A neutral Sn antisite on the Ti site (Sn_Ti) in Ti3SnH (space group Pm-3m) (35 atoms per supercell, pure elements as reference) was studied in r2SCAN meta-GGA, where its defect formation energy equals 1.03 eV.